Task: estimate the r²SCAN result for ZrHfZnN3 (space group R3m, No. 160).
Answer: E_form -1.4 eV atom⁻¹

Task: estimate the r²SCAN result for Ir8Ge7B (space group Pm).
Answer: G-modulus 66 GPa and Young's modulus of elasticity 177 GPa

Q: What does r2SCAN+rVV10 give for Al3Ag (space group Pm-3m, No. 221)?
A: The mean atomic volume is 16 A^3/atom.

Q: What does r²SCAN give for H2Si2C2O (space group P-3m1, No. 164)?
A: The bulk modulus B0 is 56 GPa.